Simulation summary

When InSn₃ (I4/mmm) is calculated with r2SCAN, the calculated electronic band gap is 0.00 eV.

We ran r²SCAN's bands fitted to HSE06's (with spin-orbit coupling) on Cu₂ZnGeSe₂S₂ (Pmn2₁) and found that its band gap used in the calculation (HSE06 with spin-orbit coupling) is 1.44 eV.

We ran Boltzmann equation in the hybrid HSE06, with Ba's mass set to 40 on BaLa₂ZnO₅ (I4/mcm) (temperature: 300, mass of: Ba, mass: 40.0) and found that its coherence fraction κC/κL at 300 K (HSE06 phonon BTE, one element's mass changed) is 23.38 %, its four-phonon scattering fraction for heat-carrying phonons at 300 K (BTE, HSE06, one element's mass changed) is 13.6 %, its phonon mean free path at 50% cumulative lattice thermal conductivity at 300 K (BTE, HSE06, one element's mass changed) is 12.3 nm, its a-axis lattice thermal conductivity at 300 K (BTE, HSE06, atomic mass of one element modified) is 2.18 W/m-K, its lattice thermal conductivity along the b axis at 300 K from the Boltzmann transport equation in HSE06 with the atomic mass of one element changed is 2.18 W/m-K and its c-axis κL at 300 K (HSE06, phonon BTE, one element's mass modified) is 2.39 W/m-K.

When the (211) surface plane of NiZn₄ (I4/m) (without spin polarization) is calculated with r2SCAN, the work function Φ is 4.19 eV.

We ran r2SCAN on InGa₂N₃ (Cmc2₁) and found that its formation energy is -0.46 eV per atom.

When the (110) surface of SrNdGaO4 (I4mm) is calculated with r2SCAN, the surface formation energy is 1.21 J/m2.

We ran r2SCAN on beta-lithium metatitanate (C2/c) and found that its incompressibility is 119 GPa.

When AuIrTe₄ (P2/m) is calculated with r²SCAN+rVV10, the incompressibility is 44 GPa.

We ran HSE06 on Cd₂SiS₄ (I-42m) and found that its volume per atom is 25.0 Å³ per atom.

When ZnBeSi₂N₄ (Pc) is calculated with HSE06, the calculated direct band gap is 6.15 eV, the mass density is 4.17 g cm⁻³ and the energy relative to the most stable decomposition products is 34 meV/atom.

When SmTiO3Cl (C2/m) is calculated with HSE06, the formation energy is -3.24 eV per atom.

When the (101) surface plane of LiSm₂GaO (P4/mmm) is calculated with r²SCAN+rVV10, the work function Φ is 3.05 eV.

When TlPd₂Se₃ (P-3m1) is calculated with HSE06, the calculated direct band gap is 0.67 eV.

When TaCrB₄ (P6/mmm) is calculated with r2SCAN, the magnetization M is 0.00 Bohr magnetons per atom.

When In3Te2Se2 (C2/m) is calculated with Meep, on r²SCAN+rVV10, the dense-line contrast of the mask is 93.8 % and the two-pitch best-focus delta of the mask is 10.9 nm.

When Li₂Pd₃Au₇ (Fmmm) is calculated with the Boltzmann equation for a metal (on r²SCAN's electron-phonon coupling, with PBEsol's spin-orbit correction), the electron λ_mfp (300 K, r2SCAN, any SOC correction applied) is 20.7 nm, the resistivity due to electron-phonon scattering at 300 K is 6.72 micro-ohm cm, the r2SCAN resistivity of a square wire of width 8 nm at 300 K, including any spin-orbit correction is 15.7 micro-ohm cm, the τ_Drude (300 K, r2SCAN, SOC-corrected where applicable) is 24.6 fs, the maximum-to-minimum directional resistivity ratio from r2SCAN with any spin-orbit coupling correction is 1.46 and the r2SCAN electron-phonon resistivity at 300 K in the lowest-resistivity direction, including any SOC correction is 6.00 micro-ohm cm.

We ran r²SCAN+rVV10 on Ni5ZnAl2 (Pbam) and found that its formation energy is -0.45 eV per atom.

When B2 cobalt aluminide is calculated with r2SCAN, the magnetization M is 0.00 Bohr magnetons per atom.

When the (001) surface plane of NbWNi₆ (Pmm2) (without spin polarization) is calculated with r2SCAN, the surface formation energy is 2.45 J/m2.

We ran r2SCAN on ordered Ga₀.₅Al₀.₅Te (P-6m2) and found that its formation energy is -0.46 eV per atom.

We ran r2SCAN on the (031) surface of ZrNiIr (Imma) (no spin) and found that its surface formation energy is 2.29 J/m2.

When As₂TeSe₂ (C2/m) is calculated with r²SCAN+rVV10, the a-axis lattice thermal conductivity at 300 K (r2SCAN, phonon BTE) is 0.62 W/m-K, the κph(300 K) parallel to b from the Peierls–Boltzmann equation at the r²SCAN level is 2.73 W/m-K, the lattice thermal conductivity along the c axis at 300 K (BTE, r2SCAN) is 0.83 W/m-K, the Λ at κ_cum/κL = 0.5 (r2SCAN phonon BTE, 300 K) is 9.5 nm, the isotropic average of the lattice thermal conductivity tensor at 300 K without isotopic disorder (phonon Boltzmann equation, r2SCAN meta-GGA) is 1.39 W/m-K and the four-phonon contribution to the total scattering rate of heat-carrying phonons at 300 K (BTE, r2SCAN) is 11.5 %.

We ran r2SCAN on Zr5CoSb3 (P63/mcm) and found that its formation energy is -0.73 eV per atom.

When Dy₅Ni₂In₄ (Pbam) is calculated with r²SCAN+rVV10 (remark: 4f moments left out), the magnetization M is 0.00 Bohr magnetons per atom.

We ran G₀W₀@r²SCAN on SrNiAs₂ (Cmcm) and found that its excited-electron lifetime at 2 eV from one-shot GW is 7.2 fs, its G0W0 electron inelastic mean free path at 2 eV is 4.0 nm, its G0W0 electron inelastic mean free path at 5 eV is 1.8 nm, its G0W0 quasiparticle lifetime of holes 2 eV below the Fermi level is 4.7 fs and its inelastic mean free path (IMFP) of 2 eV holes from G₀W₀ is 0.6 nm.

When Fe₅Ga₂Si (P4/mmm) is calculated with r2SCAN, the mass density is 7.67 g cm⁻³, the energy relative to the most stable decomposition products is 138 meV/atom, the crystal binding energy relative to isolated atoms is 4.24 eV per atom and the electronic density of states at the Fermi level N(EF) is 0.70 per eV per atom.

When Ca₃Ni₂Zn₂P₄ (P-3m1) is calculated with r2SCAN, the volume per atom is 18.2 Å³ per atom.

We ran the Boltzmann equation for a metal (on r²SCAN's electron-phonon coupling, with PBEsol's spin-orbit correction) on Ir₂NbAl (P4/mmm) and found that its electron λ_mfp (300 K, r2SCAN, any SOC correction applied) is 13.5 nm, its phonon contribution to the electrical resistivity at 300 K at the r2SCAN level, with any spin-orbit coupling (SOC) correction included is 10.93 micro-ohm cm, its r2SCAN resistivity of a square wire of width 8 nm at 300 K, including any spin-orbit correction is 19.4 micro-ohm cm, its electron momentum relaxation time at 300 K (Drude model) is 10.91 fs, its maximum-to-minimum directional resistivity ratio from r2SCAN with any spin-orbit coupling correction is 1.21 and its r2SCAN electron-phonon resistivity at 300 K in the lowest-resistivity direction, including any SOC correction is 9.65 micro-ohm cm.

When Sr6SnO8 (Fm-3m) is calculated with HSE06, the calculated electronic band gap is 3.98 eV.

We ran r²SCAN+rVV10 on the (10-17) surface of RbCd4As3 (R-3m) and found that its surface formation energy is 0.54 J/m2.

We ran r2SCAN on barium pyroarsenate (Ba₂As₂O₇) (P-1) and found that its formation energy is -2.28 eV per atom.

When Sb₃SiSe₆ (R3) is calculated with rev-vdW-DF2, the formation energy is -0.12 eV per atom.